Simulation summary

orthorhombic Nb14WAu (Cmmm)
functional: r²SCAN
plasma frequency: 5.19 eV
rms Fermi velocity: 4.42 ×10⁵ m/s
resistivity times mean free path: 8.76 ×10⁻¹⁶ Ω m²
lowest plasma frequency: 4.62 eV
highest plasma frequency: 6.04 eV
resistivity times mean free path along best axis: 6.59 ×10⁻¹⁶ Ω m²

rhombohedral La3ScNi8 (R3m)
functional: r²SCAN
electrons per atom (filled shells, La 5d): 2.7
band centre from the Fermi level (filled shells, La 5d): -2.84 eV
electrons per atom (filled shells, La 4f): 0.3
band centre from the Fermi level (filled shells, La 4f): -1.93 eV
electrons per atom (filled shells, Sc 3d): 1.8
band centre from the Fermi level (filled shells, Sc 3d): -2.38 eV

tetragonal Sc3Ru4Ga (P4/mmm)
functional: r²SCAN
states at the Fermi level per eV per atom of its element (Sc 3d): 0.34
states at the Fermi level per eV per atom of its element (Ru 4d): 1.24
states at the Fermi level per eV per atom of its element (Ga 4s): 0.038
states at the Fermi level per eV per atom of its element (Ga 4p): 0.15

tetragonal Ir2HfIn (I4/mmm)
functional: r²SCAN
colour CIELAB (L*): 75
colour CIELAB (a*): 5
colour CIELAB (b*): -1
colour CIELAB (C*): 5